DFT results

A sheet of Sn2SSe3 (space group Cm) (1 layer) was studied in PBE+D3(BJ) (remark: doubtful), where its ionisation energy equals 6.0 eV.

The (010) surface of Al3As2Sb (space group Imm2) (12.4 Å film) was studied in HSEsol, where its ionisation energy equals 5.3 eV.

ordered Mg0.5Cd0.5S (space group Cm, #8) was studied in r2SCAN, where its ε(0) equals 7.

Within PET-OMat-S (machine-learned potential), HfZrNbN3(110) surface (space group I4mm, #107) (slab thickness = 4.5 Å) is found to have an E_surf of 1.1 J m-2.